Calculated properties

Formula & Symmetry & System & Theory & Remark & Result \\
\hline
PtPd6Au & P4/mmm & - & DFT-r2SCAN & - & cell volume per atom 15.3 Å^3/atom \\
SrTi$_{3}$O$_{7}$ & P2$_{1}$/m, no. 11 & under uniaxial strain of +1% in the [100] direction & DFT-PBEsol & - & harmonic mean of the directional hole effective masses 2.228 m₀; elastic strain energy 0.497 meV per atom; σ (uniaxial, tension positive) 1.522 GPa \\
Y3Cu4Al2 & C2/m & - & optPBE-vdW & - & E$_{form}$ -0.40 eV atom⁻¹ \\
PbSnS3 & P4/mbm & - & MACE-MPA-0 (machine-learned potential) & - & min. optical phonon freq. at Γ (imag. as negative) -102.6 1/cm \\
FePdS$_{2}$ & P$\bar{6}$m2, no. 187 & under uniaxial strain of -2% in the [0001] direction & DFT-r2SCAN & doubtful & cell volume per atom 15.9 Å^3/atom \\
FeCu & P4/mmm & - & HSE03 & - & theoretical band gap E$_{g}$ 0.00 eV \\
Sr3Mg2Cu2As4 & P-3m1 & - & DFT-HSE06 & - & cell volume per atom 23.8 Å^3/atom \\
Gd$_{3}$NiAl$_{3}$Ge$_{2}$ & P$\bar{6}$2m, no. 189 & - & MACE-MPA-0 (machine-learned potential) & - & min. optical phonon freq. at Γ (imag. as negative) 88.88 1/cm \\